DFT results

Crystal & Space group & Theory & Result \\
\hline
Sc6BiAs2S3 & C2/m & r2SCAN & mean Bader basin volume (Sc) 11.2 Å³; mean Bader basin volume (Bi) 34.9 Å³; mean Bader basin volume (As) 29.8 Å³; mean Bader basin volume (S) 26.6 Å³ \\
La$_8$PdPt$_5$ & I$\bar{4}$ & r2SCAN & mean Bader basin volume (La) 23.4 Å³; mean Bader basin volume (Pd) 31.3 Å³; mean Bader basin volume (Pt) 33.1 Å³ \\
Ba$_2$Pt$_4$InSb$_3$ & P$\bar{4}$m2 & r2SCAN & mean Bader basin volume (Ba) 25.2 Å³; mean Bader basin volume (Pt) 25.7 Å³; mean Bader basin volume (In) 19.7 Å³; mean Bader basin volume (Sb) 23.1 Å³ \\
Ta$_5$Nb$_4$Rh$_2$ & C2/m & r2SCAN & mean Bader basin volume (Ta) 17.1 Å³; mean Bader basin volume (Nb) 16.1 Å³; mean Bader basin volume (Rh) 19.7 Å³ \\
NbAuGa$_2$ & P4/mmm & r2SCAN & mean Bader basin volume (Nb) 15.1 Å³; mean Bader basin volume (Au) 20.8 Å³; mean Bader basin volume (Ga) 14.5 Å³ \\
YFe$_2$Ga$_2$B & P4/mmm & r2SCAN & mean Bader basin volume (Y) 15.3 Å³; mean Bader basin volume (Fe) 12.5 Å³; mean Bader basin volume (Ga) 18.1 Å³; mean Bader basin volume (B) 11.0 Å³ \\
RbPuSnTe3 & P21/m & r²SCAN+rVV10 & mean Bader basin volume (Rb) 29.8 Å³; mean Bader basin volume (Pu) 23.2 Å³; mean Bader basin volume (Sn) 27.9 Å³; mean Bader basin volume (Te) 48.8 Å³ \\
Sc$_3$ZrCo$_4$ & P4/mmm & r2SCAN & mean Bader basin volume (Sc) 10.7 Å³; mean Bader basin volume (Zr) 14.4 Å³; mean Bader basin volume (Co) 19.8 Å³ \\
Sr$_2$GdMoO$_6$ & P2$_1$/c & r²SCAN+U & mean Bader basin volume (Sr) 16.6 Å³; mean Bader basin volume (Gd) 14.1 Å³; mean Bader basin volume (Mo) 9.3 Å³; mean Bader basin volume (O) 14.2 Å³ \\
MnVF$_4$ & P2$_1$/c & r²SCAN+U & mean Bader basin volume (Mn) 10.1 Å³; mean Bader basin volume (V) 10.6 Å³; mean Bader basin volume (F) 14.1 Å³ \\
FeNi2Ga3 & P4/mmm & r2SCAN & mean Bader basin volume (Fe) 12.3 Å³; mean Bader basin volume (Ni) 12.0 Å³; mean Bader basin volume (Ga) 12.4 Å³ \\
Sc4Pt3Zn & R-3m & r2SCAN & mean Bader basin volume (Sc) 10.5 Å³; mean Bader basin volume (Pt) 27.3 Å³; mean Bader basin volume (Zn) 19.1 Å³ \\
In$_2$SnSiP$_4$ & Fmm2 & r2SCAN & mean Bader basin volume (In) 20.9 Å³; mean Bader basin volume (Sn) 24.8 Å³; mean Bader basin volume (Si) 9.4 Å³; mean Bader basin volume (P) 28.2 Å³ \\
Cs$_{2}$EuO$_{12}$P$_{4}$ & No. 82 & r2SCAN & mean Bader basin volume (Cs) 32.9 Å³; mean Bader basin volume (Eu) 19.1 Å³; mean Bader basin volume (P) 3.0 Å³; mean Bader basin volume (O) 16.8 Å³ \\
Sc8P3Se4 & C2/m & r2SCAN & mean Bader basin volume (Sc) 13.1 Å³; mean Bader basin volume (P) 29.0 Å³; mean Bader basin volume (Se) 28.4 Å³ \\
HfNi$_9$Ga$_2$ & P4/mmm & r2SCAN & mean Bader basin volume (Hf) 11.7 Å³; mean Bader basin volume (Ni) 11.7 Å³; mean Bader basin volume (Ga) 11.1 Å³ \\
K$_3$CeY$_3$Se$_8$ & R$\bar{3}$m & r²SCAN+rVV10 & mean Bader basin volume (K) 21.8 Å³; mean Bader basin volume (Ce) 19.4 Å³; mean Bader basin volume (Y) 15.3 Å³; mean Bader basin volume (Se) 39.9 Å³ \\
EuPb$_2$Bi & P4/mmm & r²SCAN+rVV10 & mean Bader basin volume (Eu) 21.5 Å³; mean Bader basin volume (Pb) 31.4 Å³; mean Bader basin volume (Bi) 35.1 Å³ \\
C$_6$H$_{15}$NO$_4$ & C2 & r²SCAN+rVV10 & mean Bader basin volume (C) 7.6 Å³; mean Bader basin volume (H) 5.2 Å³; mean Bader basin volume (O) 15.7 Å³; mean Bader basin volume (N) 11.8 Å³ \\
Ag$_3$BiSe$_3$ & R3c & r²SCAN+rVV10 & mean Bader basin volume (Ag) 20.7 Å³; mean Bader basin volume (Bi) 25.8 Å³; mean Bader basin volume (Se) 26.7 Å³ \\
Y$_2$Pd$_6$Si & R$\bar{3}$m & r2SCAN & mean Bader basin volume (Y) 14.5 Å³; mean Bader basin volume (Pd) 19.6 Å³; mean Bader basin volume (Si) 10.6 Å³ \\
Ta$_2$PtGa$_3$ & P6$_3$/mmc & r2SCAN & mean Bader basin volume (Ta) 16.4 Å³; mean Bader basin volume (Pt) 20.3 Å³; mean Bader basin volume (Ga) 13.0 Å³ \\
GeTe2 & Ibam & r²SCAN+rVV10 & mean Bader basin volume (Ge) 19.0 Å³; mean Bader basin volume (Te) 42.3 Å³ \\
AgW$_6$Te$_6$ & C2/m & r²SCAN+rVV10 & mean Bader basin volume (Ag) 20.1 Å³; mean Bader basin volume (W) 15.8 Å³; mean Bader basin volume (Te) 35.9 Å³ \\
Co$_2$VO$_3$(PO$_4$) & Cm & r²SCAN+U & mean Bader basin volume (Co) 9.9 Å³; mean Bader basin volume (V) 6.9 Å³; mean Bader basin volume (P) 2.7 Å³; mean Bader basin volume (O) 13.7 Å³ \\
KNa$_2$YBr$_6$ & R3 & r²SCAN+rVV10 & mean Bader basin volume (K) 21.7 Å³; mean Bader basin volume (Na) 9.7 Å³; mean Bader basin volume (Y) 14.9 Å³; mean Bader basin volume (Br) 43.3 Å³ \\
La$_2$PdGe$_2$ & C2/m & r2SCAN & mean Bader basin volume (La) 23.6 Å³; mean Bader basin volume (Pd) 23.8 Å³; mean Bader basin volume (Ge) 26.5 Å³ \\
ZrTi$_2$Rh$_3$ & P4/mmm & r2SCAN & mean Bader basin volume (Zr) 14.8 Å³; mean Bader basin volume (Ti) 9.2 Å³; mean Bader basin volume (Rh) 20.3 Å³ \\
LaYBiAs & R3m & r²SCAN+rVV10 & mean Bader basin volume (La) 23.5 Å³; mean Bader basin volume (Y) 16.9 Å³; mean Bader basin volume (Bi) 43.6 Å³; mean Bader basin volume (As) 36.3 Å³ \\
YMgZnGa & F$\bar{4}$3m & r2SCAN & mean Bader basin volume (Y) 16.6 Å³; mean Bader basin volume (Mg) 6.7 Å³; mean Bader basin volume (Zn) 26.1 Å³; mean Bader basin volume (Ga) 30.4 Å³ \\
Cs$_2$NaFeF$_6$ & Fm$\bar{3}$m & r²SCAN+U & mean Bader basin volume (Cs) 30.6 Å³; mean Bader basin volume (Na) 8.7 Å³; mean Bader basin volume (Fe) 7.3 Å³; mean Bader basin volume (F) 14.8 Å³ \\
Ba2Zn3As2O2 & I4/mmm & r2SCAN & mean Bader basin volume (Ba) 23.8 Å³; mean Bader basin volume (Zn) 13.6 Å³; mean Bader basin volume (As) 28.8 Å³; mean Bader basin volume (O) 13.6 Å³ \\